Calculated properties

We ran r2SCAN+U on Bi2CoRuO8 (Cmmm, orthorhombic) and found that its rms displacement of Bi along the a axis at 298 K is 0.072 Å, its rms vibrational amplitude of Bi in the b direction at 298 K is 0.063 Å, its root mean square atomic displacement (Bi, ∥ c, 298 K) is 0.052 Å, its rms displacement of Co along the a axis at 298 K is 0.062 Å, its rms vibrational amplitude of Co in the b direction at 298 K is 0.087 Å and its root mean square atomic displacement (Co, ∥ c, 298 K) is 0.065 Å.

When valence-band holes in silver(I) nitrate (AgNO3) (R3c, rhombohedral) is calculated with r2SCAN+SOC, the thermoelectric power (TEP) at 900 K with doping of 1e+18 per cubic centimetre is 877 uV/K, the thermoelectric power (TEP) at 900 K with doping of 1e+19 per cubic centimetre is 679 uV/K, the thermoelectric power (TEP) at 900 K with doping of 1e+20 per cubic centimetre is 480 uV/K and the thermoelectric power (TEP) at 900 K with doping of 1e+21 per cubic centimetre is 282 uV/K.